DFT results

Formula & Case & Method & Remark & ΔG(lower → upper point) at T = 25 °C using the barrier-determining pair from ωB97M-V [kJ/mol] \\
\hline
the aqueous cleavage of the Si-N bond of Si(OH)2-NH in the ring Si(OH)2NH(SiH2NH) (a cluster model of silicon nitride) by HF2⁻ & 3 further explicit waters, etchant at 1 mol/L, associative path & B3LYP-D4/C-PCM & this method missed its lab check; ωB97M-V's Si-N barriers are far below those from measured etch rates & 40.1 \\
Si–N bond cleavage by aqueous HF₂⁻ in the silicon nitride cluster model Si(NH₂)₃-NH₂ & microsolvated by 3 extra waters, 1 mol/L etchant, associative route & B3LYP-D4/C-PCM & this method missed its lab check; ωB97M-V's Si-N barriers are far below those from measured etch rates & 37.0 \\
H₃O⁺-mediated Si–N hydrolysis in the SiN_x cluster model Si(NH₂)₂F-NHSiH₃ in aqueous acid & microsolvated by 6 extra waters, 1 mol/L etchant, associative route & B3LYP-D4/C-PCM & this method missed its lab check; probably overstates the barrier, as another protonated group would leave first; ωB97M-V's Si-N barriers are far below those from measured etch rates & 26.1 \\
Ge–Si hydrolysis (cluster: GeH(SiH₃)₂-SiH₃, model for: SiGe, reagent and solvent: water) & 3 additional explicit water molecules, pure water, direct pathway without an adduct & B3LYP-D4/C-PCM & this method missed its lab check; ωB97M-V's barriers for Ge and SiGe are far above those from measured etch rates & 207.9 \\
H₂PO₄⁻ attack on a SiF₃-OSi(OH)₃ cluster representing SiO₂ with Si–O bond rupture in aqueous medium & microsolvated by 3 extra waters, 1 mol/L etchant, associative route & B3LYP-D4/C-PCM & this method missed its lab check & 43.2 \\
cleavage of the Si–Si bond in the Si cluster model SiH(SiH₃)(OH)-SiH₃ by aqueous F⁻ & microsolvated by 3 extra waters, 1 mol/L etchant, associative route & B3LYP-D4/C-PCM & this method missed its lab check; rough, as its top isn't a saddle & 79.6 \\
the aqueous cleavage of the Si-N bond of Si(NH2)2(OH)-NHSiH3 (a cluster model of silicon nitride) by HF with HCl & 3 further explicit waters, etchant at 1 mol/L, its parts already together, associative path & B3LYP-D4/C-PCM & this method missed its lab check; probably overstates the barrier, as another protonated group would leave first; ωB97M-V's Si-N barriers are far below those from measured etch rates & 45.4 \\
the aqueous cleavage of the Si-B bond of SiH2(OH)-BH3⁻ (a cluster model of boron-doped silicon) by HF & 3 further explicit waters, etchant at 1 mol/L, direct path with no adduct & B3LYP-D4/C-PCM & this method missed its lab check & 67.9 \\
Si–N bond-breaking reaction of Si(OH)₃-NH₂ (a cluster representing silicon nitride) with HF and H₃PO₄ in water & 3 extra explicit H2O, [preassociated etchant] = 1 M, associative mechanism & B3LYP-D4/C-PCM & this method missed its lab check; ωB97M-V's Si-N barriers are far below those from measured etch rates & 18.7 \\
aqueous oxidation of the Si-Si bond of Si(OH)-Si at a corner of a ten-atom cage cut from silicon and capped with H, as on a (111) face (a cluster model of silicon) by HO2⁻ & 3 extra explicit H2O, [etchant] = 1 M, multistep oxidation pathway & B3LYP-D4/C-PCM & this method missed its lab check & 49.3 \\
Ge-H cleavage in GeH(GeH₃)₂-H by F⁻ (Ge cluster model, aqueous) & explicit solvation by 3 extra waters, 1 molar etchant, direct channel, not via an adduct & B3LYP-D4/C-PCM & this method missed its lab check; ωB97M-V's barriers for Ge and SiGe are far above those from measured etch rates & 172.1 \\
breaking of the Ge-S bond in a cluster model of GeS₂, GeH₂(OH)-SGeH₃, on reaction with H₃PO₄ in the aqueous phase & explicit solvation by 3 extra waters, 1 molar etchant, direct channel, not via an adduct & B3LYP-D4/C-PCM & this method missed its lab check & 83.7 \\
aqueous silicon nitride etch step in which water breaks the Si-N bond of the model cluster Si(NH₂)₃-NHSiH₃ with the help of ethylene diamine & microsolvated by 3 extra waters, 1 mol/L etchant, associative route & B3LYP-D4/C-PCM & this method missed its lab check; probably overstates the barrier, as another protonated group would leave first; ωB97M-V's Si-N barriers are far below those from measured etch rates & 53.0 \\
the aqueous cleavage of the Si-O bond of Si(OSiH3)2F-OSiH3 (a cluster model of SiO2) by water (helped by H2PO4⁻) & 3 further explicit waters, etchant at 1 mol/L, associative path & B3LYP-D4/C-PCM & this method missed its lab check & 53.4 \\
H₂PO₄⁻ attack on a Zr(OH)₃-OZr(OH)₃ cluster representing ZrO₂ with Zr–O bond rupture in aqueous medium & with 3 extra explicit water molecules and 1 M etchant, route where the new group first attaches to the metal & B3LYP-D4/C-PCM & this method missed its lab check; the metal has fewer neighbors than in many solids, so may react far more easily than its film; the metal may hold too few waters; ωB97M-V's barriers on metals are below measured ones; forms with a further bridge, which can be much lower, were left out & 38.6 \\
aqueous oxidation of the Si-H bond of Si(SiH3)(PH2)(OH)-H (a cluster model of silicon with phosphorus) by H2O2 & 3 extra explicit H2O, [etchant] = 1 M, multistep oxidation pathway & B3LYP-D4/C-PCM & this method missed its lab check & 106.6 \\